Simulation summary

We ran the Bethe-Salpeter equation (on r²SCAN's bands) on La6MoO12 (space group R-3) (gap: HSE06) and found that its BSE-calculated electron–hole binding energy of the lowest-lying spin-singlet exciton is 1.091 eV, its E(first bright exciton) − E(S_1) is 1025 meV, its energy of the first non-dark singlet exciton relative to the lowest singlet is 386 meV, its total oscillator strength of the lowest bright exciton is 0.11 per nm³, its first bright exciton's oscillator strength in its most strongly absorbed polarisation is 0.2 per nm³ and its exciton singlet–triplet splitting is 312.7 meV.
When CaCu5-type ThFe5(21-31) surface is calculated with r2SCAN, the surface formation energy is 2.06 J/m².
We ran r2SCAN on Ir3Zn(21-30) surface (space group P6_3/mmc) and found that its surface formation energy is 2.02 J/m².
We ran HSE06 on Sr7Mn4GaSb4O24 (space group P1) and found that its total magnetic moment per atom is 0.03 μB per atom.